{"compound": "the reaction CH3CH2OH* → CH3CHOH* + H* on Rh(111) precovered with 3.0 PF3 per nm²", "system": "1.01 nm² cell", "method": "harmonic transition-state theory on optB88-vdW//rev-vdW-DF2", "remark": "the same calculation in rev-vdW-DF2 missed its lab check on clean surfaces' barriers", "log10 of the rate constant of the forward reaction in s⁻¹ at 200 °C": 6.4, "log10 of the rate constant of the forward reaction in s⁻¹ at 300 °C": 7.6, "log10 of the rate constant of the forward reaction in s⁻¹ at 400 °C": 8.4, "log₁₀(k_−1/s⁻¹), reverse step, per site with θ = 1 for each reacting adsorbate, T = 300 °C": 6.3}